Calculated properties

## indium gallium zinc oxide InGaZnO$_4$ [P2/m], Zn–vacancy defect pair ($\mathrm{Zn_{Ga}}$–$\mathrm{V_{O}}$), Ga and Zn ordered in rows, charge -1, on the O site with 2 Ga at 1.88 to 2.15 Å and 2 Zn at 1.97 Å, atom: Zn with 4 O at 2.04 to 2.21 Å, part of the defect
r2SCAN ΔSCF results
remark: such values missed their lab check, which had only other elements
Zn 2p core-level shift (CLS) referenced to the ideal bulk crystal: -0.47 eV
initial-state term of ΔE$_B$(Zn 2p) (defective minus perfect crystal): 0.13 eV
screening contribution to the Zn 2p binding-energy shift with respect to the pristine crystal: -0.60 eV